DFT results

PBEsol predicts that NiCoRu (11-20) (P3m1) (3.9 Å film) has a work function of 4.5 eV. PBEsol predicts that Ga<sub>4</sub>SbAs<sub>3</sub> (P-43m) has a shear modulus (Hill average) of 38.49 GPa, a Young's modulus (Hill average) of 96.13 GPa, an energy of mixing from GaSb and GaAs in the F-43m structure of 25.11 meV/atom, a Poisson's ratio (Hill average) of 0.249, a Vickers hardness (empirical estimate) of 5.812 GPa and a longitudinal speed of sound in a polycrystal of 4.624 km/s.